Computed values

Calculations on 3R-Lu2CCl2 with r²SCAN yield an average electron effective mass of 0.49 m0.
Calculations on ZrIn2Ga in I4/mmm with GGA-PBEsol yield a heat of formation of -0.39 eV atom⁻¹.
Calculations on a 2D slab of tin disulfide with r²SCAN yield an average in-plane Young's modulus of the sheet of 74.60 N/m.
Calculations on GeO2 in Fm-3m with MACE-MPA-0 (machine-learned potential) (remark: doubtful: it includes the strain energy of another functional's geometry) yield a heat of formation of -1.21 eV atom⁻¹. In experiments on GeO2 (phase not stated), the formation enthalpy is -580 kJ/mol (298 K).
Calculations on orthorhombic bismuth selenide (ε_[010] = -1.5%, uniaxial) with PET-OMat-S (machine-learned potential) yield an E(ε) − E(0) of 1.007 meV atom⁻¹ and a σ (uniaxial, tension positive) of -0.732 GPa.
With SevenNet-l3i5 (machine-learned potential), we obtain for TaMoCo10 in R-3 a heat of formation of -0.05 eV atom⁻¹.
Calculations on C7H4F2Se in P21/m (at 1 GPa) with LDA yield a calculated direct band gap of 1.290 eV.
Calculations on infinite-layer SrCuO2 in P4/mmm (under 4 GPa) with HSE12s+SOC yield a calculated band gap Eg of 0.00 eV. Experiment gives SrCuO2 (phase not stated) at ambient pressure an optical gap of 1.8 eV.
With r2SCAN+D3(BJ), we obtain for C10H2CuF12O4 in P-1 a lowest ω_opt(Γ) (< 0 if imaginary) of 25.51 cm^-1.
With GGA-PBEsol, we obtain for Co7Al in Fm-3m a magnetization M of 1.18 μB per atom.
With rev-vdW-DF2, we obtain for Pd3SeS5 in R3 (under biaxial strain of +2% in the (0001) plane) a density of electronic states g(E) within roughly 0.2 eV on either side of the Fermi level of 0.355 states/eV per atom, an E(ε) − E(0) of 7.302 meV atom⁻¹ and an average in-plane stress (tensile positive) of 3.341 GPa.
With GGA-PBEsol, we obtain for TiCo4Cu in F-43m a bulk modulus B0 of 190 GPa.